DFT results

When zinc-blende AlP [F-43m, No. 216] is calculated with PET-OMAD, Reuss's bound at 300 K, on a structure that the potential relaxed and DFT didn't, the bulk elastic modulus is 82 GPa. In the lab, it shows a bulk modulus of 95 GPa. We ran r²SCANh on NaBrO3 [P213, No. 198] and found that its bulk elastic modulus is 33 GPa. In the lab, it shows a bulk modulus of 30.8 GPa (298 K, adiabatic). When GaAs is calculated with PET-OMAD, Reuss's bound at 300 K, on a structure that the potential relaxed and DFT didn't, the bulk elastic modulus is 62 GPa. Experimentally, GaAs (F-43m) has a bulk modulus of 75.2 GPa (300 K). When CuSe3Br [Pmna, No. 53] is calculated with r2SCAN, the bulk elastic modulus is 21 GPa.